bare (100)-oriented germanium surface with asymmetric dimers in a primitive (2×2) pattern, surface Ge atom (bonded to 3 Ge, and to Al of the adsorbate; 0.2 Å below the adsorbate-free surface's top heavy atom) beside intact adsorbed AlMe2(OiPr), coverage 0.78 per nm² by r2SCAN+rVV10 => d_min(Ge–Ge) 2.46 Å, longest Ge–Ge bond length 2.53 Å, Ge–Al bond length to the adsorbate 2.59 Å